hybrid DFT (HSE06) gives Ca$_4$BiSb$_3$O$_{14}$ (#12) a mixing enthalpy with respect to Imma Ca$_2$Bi$_2$O$_7$ and Imma Ca$_2$Sb$_2$O$_7$ of 10.62 meV atom⁻¹.